Formula  Symmetry  System  Functional  Remark  Result
ruthenium monosilicide  #221  vacancy-assisted Rh migration, substituting for Si, as a complex with a vacant Si site  optB86b-vdW on r2SCAN geometries  not checked against measurements; an upper bound; activation energies built on it missed their lab check  migration barrier in all three dimensions 1.95 eV; maximum saddle-point energy of the dopant-moving jumps, with the lowest dopant–vacancy pair as zero 1.70 eV
OsAl  #221  vacancy-assisted Au migration, substituting for Al, as a complex with a vacant Al site  optB86b-vdW on r2SCAN geometries  not checked against measurements; a lower, disordered structure isn't counted; an upper bound; activation energies built on it missed their lab check  migration barrier in all three dimensions 4.04 eV; maximum saddle-point energy of the dopant-moving jumps, with the lowest dopant–vacancy pair as zero 0.99 eV
molybdenum disilicide  #139  vacancy-assisted Bi migration, substituting for Si, as a complex with a vacant Si site  optB86b-vdW on r2SCAN geometries  not checked against measurements; activation energies built on it missed their lab check  in-plane migration barrier, (001) plane 0.99 eV; upper-bound activation energy for migration in three dimensions 1.81 eV; maximum saddle-point energy of the dopant-moving jumps, with the lowest dopant–vacancy pair as zero 0.40 eV
TiN  Fm-3m  Cd migration by the vacancy mechanism, on N's site, paired with a vacancy of N  PBEsol on r2SCAN geometries  not checked against measurements; activation energies built on it missed their lab check  migration barrier in all three dimensions 3.24 eV; maximum saddle-point energy of the dopant-moving jumps, with the lowest dopant–vacancy pair as zero 1.78 eV
nickel disilicide  #225  vacancy-assisted Li migration, substituting for Si, as a complex with a vacant Si site  PBEsol on r2SCAN geometries  not checked against measurements; an upper bound; activation energies built on it missed their lab check  migration barrier in all three dimensions 1.32 eV; maximum saddle-point energy of the dopant-moving jumps, with the lowest dopant–vacancy pair as zero 0.74 eV
titanium silicon carbide  #194  vacancy-assisted Ir migration, substituting for Si, as a complex with a vacant Si site  RPBE on r2SCAN geometries  not checked against measurements; activation energies built on it missed their lab check  in-plane migration barrier, (001) plane 0.68 eV; maximum saddle-point energy of the dopant-moving jumps, with the lowest dopant–vacancy pair as zero 0.38 eV
diffusion of the interstitial C along the coincidence interface of C54 TiSi2(001) with Si-terminated 3C-SiC(111)  -  surface meshes matched 3:7, azimuthal rotation 10.7°, epitaxial strains in SiC of 1.6% and 1%, Miller indices for a < b < c  RPBE  the same calculation in r2SCAN missed its lab check; an idealized interface  migration activation energy Ea,m parallel to [110] 1.79 eV; migration energy in the plane, orthogonal to [110] 1.79 eV; lowest-direction migration energy relative to bulk 0.95 eV; migration barrier in the easiest direction minus the bulk's, plus the segregation energy -0.84 eV
trinickel silicide  #221  vacancy-assisted La migration, substituting for Ni, as a complex with a vacant Ni site  optB86b-vdW on r2SCAN geometries  not checked against measurements; an upper bound; activation energies built on it missed their lab check  migration barrier in all three dimensions 2.41 eV; maximum saddle-point energy of the dopant-moving jumps, with the lowest dopant–vacancy pair as zero 2.21 eV